Calculated properties

[HSE06 on r²SCAN geometries] 4H-SiC (P63mc) with Cd on 6.25% of the Si sites (3.0×10²¹ cm⁻³), periodic array of neutral dopants, site beside 4 C (hexagonal), at the undoped r2SCAN lattice, site symmetry 3m, no spin-orbit coupling (remark: not checked against measurements; another form is close in energy, and other methods may prefer it; the conduction band edge is ill-defined): shift on doping of the fourth-lowest level into which the conduction band edge splits (minority spin) = 0.748 eV, spectral weight of the fourth-lowest level into which the conduction band edge splits (minority spin) = 9 %